First-principles data

NbWSe4 in P-6m2, #187, neutral tungsten monovacancy, 24-atom supercell, referenced to the pure elements by PBE+D3(BJ) -> formation energy 4.73 eV
Zr2CN in Pmmm, #47, neutral zirconium monovacancy (next to 2 C and 4 N), +3% biaxial strain in the (100) plane (cubic {110}), 32-atom supercell, referenced to the pure elements by PET-OMAD-S (machine-learned potential) -> formation energy 5.51 eV
SiGe5N8 in Pm, #6, neutral silicon-on-germanium antisite (site 1 of 5), 28-atom supercell, referenced to the pure elements by SevenNet-l3i5+D3(BJ) (machine-learned potential) -> formation energy -2.39 eV
Li4Na2HgPb in P4/mmm, neutral Na-on-Pb antisite, 32-atom cell, from the pure elements by PET-OMat-S (machine-learned potential) -> formation energy 1.39 eV
PtPdSe4 in P21/c, #14, neutral palladium-on-platinum antisite, 24-atom supercell, referenced to the pure elements by GGA-PBEsol -> formation energy -0.05 eV
Li2CuS2 in P-4m2, #115, neutral copper-on-lithium antisite (site 1 of 2), -1.5% biaxial epitaxial strain on (001) (ordered-phase indexing), 30-atom simulation cell, elemental phases as reference by GGA-PBE -> formation energy 1.56 eV
SnSi4C5 in P3m1, #156, neutral silicon monovacancy (site 4 of 4), 30-atom supercell, referenced to the pure elements by PET-OMat-S (machine-learned potential) -> formation energy 7.18 eV
HfZrSi2O8 in I-4, neutral Si vacancy (site 2 of 2), 24-atom cell, from the pure elements by MACE-MPA-0 (machine-learned potential) -> formation energy 13.23 eV
PbSnSe2Te in R3m, #160, neutral lead monovacancy, 35-atom supercell, referenced to the pure elements by rVV10 -> formation energy 2.06 eV
SnSi3 in Cmcm, neutral Si vacancy (next to 2 Si and 2 Sn), 32-atom cell, Si-rich by LDA (remark: doubtful: it includes the strain energy of another functional's geometry) -> formation energy 2.55 eV
Sc3AlN4 in C2/m, #12, neutral scandium monovacancy (site 1 of 2), 32-atom supercell, referenced to the pure elements by GGA-PBE (remark: doubtful: it includes the strain energy of another functional's geometry) -> formation energy 8.80 eV
K2O6BrCl in R3m, neutral Cl vacancy, 70-atom cell, from the pure elements by r²SCAN -> formation energy 1.64 eV
GeSi5N8 in I-4, #82, neutral silicon monovacancy (site 2 of 2), 28-atom supercell, referenced to the pure elements by PBE+D3 (remark: doubtful: it includes the strain energy of another functional's geometry) -> formation energy 9.64 eV
Mg2GeSiO6 in R3, neutral Ge vacancy, 40-atom cell, from the pure elements by GGA-PBE (remark: doubtful: it includes the strain energy of another functional's geometry) -> formation energy 9.96 eV
Ga2SeS in P-6m2, neutral S-on-Se antisite, 32-atom cell, from the pure elements by PBE+D3(BJ) -> formation energy -0.38 eV
Sr2MgWO6 in I4/m, neutral W-on-Mg antisite, 40-atom cell, from the pure elements by GGA-PBE (remark: doubtful) -> formation energy 4.16 eV